{"compound": "monoclinic HfO2", "space_group": "P21/c", "system": "interstitial O, net spin 0 μB at charge +2 and 1 μB at charge +1", "method": "HSE06", "remark": "a lower electronic state was found; the carrier changes its orbital on the way; the host also self-traps holes; such barriers missed their lab check, and real ones can be far lower", "classical h⁺ capture barrier (CCD curve crossing, q_initial = +1) [eV]": 0.21}
{"compound": "bixbyite In2O3", "space_group": "Ia-3, No. 206", "system": "sulfur incorporated on the oxygen sublattice (S_O), net spin 0 μB at charge +2 and 1 μB at charge +1", "method": "HISS", "remark": "a lower electronic state was found; one charge is never the lowest (negative U); such barriers missed their lab check, and real ones can be far lower", "classical activation energy for electron capture at charge +2, from the CC diagram [eV]": 0.33}
{"compound": "wurtzite AlN", "space_group": "P63mc", "system": "vacancy of N, net spin 1 μB at charge +2 and 0 μB at charge +1", "method": "r²SCAN", "remark": "such barriers missed their lab check, and real ones can be far lower", "classical h⁺ capture barrier (CCD curve crossing, q_initial = +1) [eV]": 0.09, "non-radiative hole-capture barrier by Marcus theory, starting from charge state +1 [eV]": 0.10}
{"compound": "A-type La2O3", "system": "lanthanum vacancy (V_La), net spin 1 μB at charge 0 and 0 μB at charge -1, in a metastable form at charge 0", "method": "r²SCAN", "remark": "the same atoms are lower as another defect; the host also self-traps holes; from an extrapolated curve; such barriers missed their lab check, and real ones can be far lower", "classical h⁺ capture barrier (CCD curve crossing, q_initial = -1) [eV]": 0.06, "non-radiative hole-capture barrier by Marcus theory, starting from charge state -1 [eV]": 0.06}
{"compound": "beta-Si3N4", "space_group": "P63/m", "system": "Os on Si's site, net spin 2 μB at charge -4 and 1 μB at charge -5, in a metastable form at charge -4", "method": "r²SCAN", "remark": "one charge is never the lowest (negative U); an unsure charge correction; such barriers missed their lab check, and real ones can be far lower", "classical activation energy for electron capture at charge -4, from the CC diagram [eV]": 0.20, "Marcus electron-capture barrier, q = -4 [eV]": 0.23}
{"compound": "Ga1 In1 O4 Zn1", "space_group": "P2/m, No. 10", "system": "nitrogen interstitial (N_i), with its cations ordered, net spin 2 μB at charge +1 and 1 μB at charge 0, in a metastable form at charge +1", "method": "HSE06", "remark": "one charge is never the lowest (negative U); such barriers missed their lab check, and real ones can be far lower", "classical activation energy for electron capture at charge +1, from the CC diagram [eV]": 0.01, "Marcus electron-capture barrier, q = +1 [eV]": 0.01, "classical h⁺ capture barrier (CCD curve crossing, q_initial = 0) [eV]": 0.09, "non-radiative hole-capture barrier by Marcus theory, starting from charge state 0 [eV]": 0.05}
{"compound": "N2 O1 Si2", "space_group": "Cmc2_1, No. 36", "system": "oxygen vacancy (V_O), net spin 1 μB at charge +1 and 0 μB at charge 0", "method": "r²SCAN", "remark": "one charge is never the lowest (negative U); such barriers missed their lab check, and real ones can be far lower", "classical activation energy for electron capture at charge +1, from the CC diagram [eV]": 1.75}
{"compound": "monoclinic Ga2O3", "system": "arsenic incorporated on the oxygen sublattice (As_O), on the O site with 3 Ga neighbours at a mean 1.87 Å, net spin 1 μB at charge +2 and 0 μB at charge +1, in a metastable form at charge +2", "method": "HSE06", "remark": "one charge is never the lowest (negative U); the carrier changes its orbital on the way; such barriers missed their lab check, and real ones can be far lower", "classical activation energy for electron capture at charge +2, from the CC diagram [eV]": 0.49, "Marcus electron-capture barrier, q = +2 [eV]": 0.76}
{"compound": "low quartz (SiO2)", "system": "vacancy–tin complex (V_O–Sn_Si), net spin 1 μB at charge -1 and 0 μB at charge -2", "method": "r²SCAN", "remark": "the same atoms are lower as another defect; such barriers missed their lab check, and real ones can be far lower", "classical activation energy for electron capture at charge -1, from the CC diagram [eV]": 0.16, "Marcus electron-capture barrier, q = -1 [eV]": 0.15}
{"compound": "α-Al2O3", "system": "palladium incorporated on the aluminum sublattice (Pd_Al), net spin 0 μB at charge +1 and 1 μB at charge 0", "method": "DD-r²SCAN", "remark": "such barriers missed their lab check, and real ones can be far lower", "classical h⁺ capture barrier (CCD curve crossing, q_initial = 0) [eV]": 1.14, "non-radiative hole-capture barrier by Marcus theory, starting from charge state 0 [eV]": 0.83}
{"compound": "zinc-blende Si0.5Ge0.5", "space_group": "F-43m, No. 216", "system": "tantalum incorporated on the silicon sublattice (Ta_Si), an ordered alloy, net spin 1 μB at charge 0 and 2 μB at charge -1", "method": "HISS", "remark": "such barriers missed their lab check, and real ones can be far lower", "classical activation energy for electron capture at charge 0, from the CC diagram [eV]": 1.96, "Marcus electron-capture barrier, q = 0 [eV]": 1.89}
{"compound": "Ga1 N1", "system": "rhodium interstitial (Rh_i), net spin 1 μB at charge +2 and 2 μB at charge +1", "method": "DD-r²SCAN", "remark": "from an extrapolated curve; such barriers missed their lab check, and real ones can be far lower", "classical h⁺ capture barrier (CCD curve crossing, q_initial = +1) [eV]": 0.24}
{"compound": "monoclinic ZrO2", "space_group": "P21/c", "system": "S on O's site, on the O site with 3 Zr neighbours at a mean 2.09 Å, net spin 0 μB at charge +6 and 1 μB at charge +5, in a metastable form at charge +5", "method": "HISS", "remark": "it has rearranged away from the named sites; one charge is never the lowest (negative U); an unsure charge correction; from an extrapolated curve; such barriers missed their lab check, and real ones can be far lower", "classical activation energy for electron capture at charge +6, from the CC diagram [eV]": 0.14}
{"compound": "O1 Zn1", "system": "nitrogen interstitial (N_i), net spin 1 μB at charge +2 and 2 μB at charge +1, in a metastable form at charge +2", "method": "HISS", "remark": "one charge is never the lowest (negative U); from an extrapolated curve; such barriers missed their lab check, and real ones can be far lower", "classical activation energy for electron capture at charge +2, from the CC diagram [eV]": 0.37, "Marcus electron-capture barrier, q = +2 [eV]": 0.45, "non-radiative hole-capture barrier by Marcus theory, starting from charge state +1 [eV]": 0.21}
{"compound": "In1 P1", "system": "gallium incorporated on the phosphorus sublattice (Ga_P), net spin 1 μB at charge -1 and 0 μB at charge -2", "method": "HISS", "remark": "such barriers missed their lab check, and real ones can be far lower", "classical activation energy for electron capture at charge -1, from the CC diagram [eV]": 0.01, "Marcus electron-capture barrier, q = -1 [eV]": 0.02, "non-radiative hole-capture barrier by Marcus theory, starting from charge state -2 [eV]": 0.79}
{"compound": "Si", "system": "indium–boron complex (In_Si–B_Si), net spin 1 μB at charge -1 and 0 μB at charge -2", "method": "r²SCAN", "remark": "the pair isn't bound at some charges; from an extrapolated curve; such barriers missed their lab check, and real ones can be far lower", "classical h⁺ capture barrier (CCD curve crossing, q_initial = -2) [eV]": 1.95}
{"compound": "diamond-cubic Ge", "space_group": "Fd-3m", "system": "Cu on Ge's site, net spin 2 μB at charge -1 and 1 μB at charge -2", "method": "r²SCAN", "remark": "the spin is unsure; depends on the cell's size; the carrier changes its orbital on the way; from an extrapolated curve; such barriers missed their lab check, and real ones can be far lower", "classical activation energy for electron capture at charge -1, from the CC diagram [eV]": 0.08}
{"compound": "4H-SiC", "space_group": "P6_3mc, No. 186", "system": "silicon vacancy (V_Si), on the quasi-cubic site of Si, net spin 2 μB at charge -2 and 1 μB at charge -3", "method": "HISS", "remark": "from an extrapolated curve; such barriers missed their lab check, and real ones can be far lower", "classical activation energy for electron capture at charge -2, from the CC diagram [eV]": 0.02}